Q: What does a fit to the RPA's screening (on r²SCAN's bands) give for tetragonal CdZnGe₂P₄ (I4̄, no. 82)?
A: The screening parameter is 1.24 Å⁻¹.